DFT results

When the Ru_Sn defect in rutile SnO2 in P4_2/mnm (lowest formation energy configuration for each q) is calculated with r2SCAN (remark: not checked against measurements), the relaxation volume of the defect with charge +1, electron chemical potential at the VBM is -5.0 Å³ and the relaxation volume at charge +1, Fermi level at the bottom of the conduction band is 3.6 Å³.
We ran r2SCAN on the (C_O + V_O) complex in cubic Y2O3 in Ia-3 (lowest-energy state along the hop path) (remark: a rival form or path lies close; not checked against measurements) and found that its relaxation volume in charge state 0 is -0.7 Å³.
We ran r2SCAN on the (Zn_Co + V_Co) complex in fluorite-type CoSi2 in Fm-3m (lowest-energy state along the hop path) (remark: not checked against measurements) and found that its Ω_rel is 2.7 Å³.
We ran DD-r2SCAN on the (Cu_Zn + V_Zn) complex in ZnO (lowest formation energy configuration for each q) (remark: not checked against measurements) and found that its relaxation volume in charge state 0 is 1.9 Å³, its biaxial strain coefficient of the formation energy, (001) plane, tensile strain positive, charge state q = 0 is -18 meV/%, its rate of change of the formation energy with uniaxial-stress tensile strain along [100], q = 0, lowest value over orientations is -15 meV/% and its strain derivative of the defect formation energy for uniaxial stress along [100] (tensile strain positive), charge state 0, maximum over defect orientations is 15 meV/%.
We ran r2SCAN on F migration by the interstitial mechanism in TiAl3 in I4/mmm (at the highest saddle for diffusion within the (001) plane, F next to 3 Al and 1 Ti) (remark: rough, from a coarse k-mesh) and found that its Ω_rel is 10.5 Å³.
We ran r2SCAN on the Cl_i defect in Zr4Al3 in P6/mmm (remark: a host atom left its site as it relaxed) and found that its point-defect relaxation volume from a 189-site supercell calculation is 21.7 Å³, its shortest defect–Al distance is 2.21 angstrom and its Q_Bader(Cl), defect atom is -1.22 e.
We ran HSE06 on the F_i defect in Si (lowest-energy state along the hop path) (remark: the same calculation in r2SCAN missed its lab check) and found that its relaxation volume of the defect with charge -1, electron chemical potential at the VBM is 5.5 Å³ and its relaxation volume at charge -1, Fermi level at the bottom of the conduction band is 8.3 Å³.
When the W_In defect in InGaZnO4 in P2/m (no cation disorder, lowest-energy defect geometry at each charge) is calculated with HSE06 (remark: not checked against measurements), the relaxation volume of the defect with charge +2, electron chemical potential at the VBM is 3.0 Å³ and the relaxation volume at charge +2, Fermi level at the bottom of the conduction band is 10.4 Å³.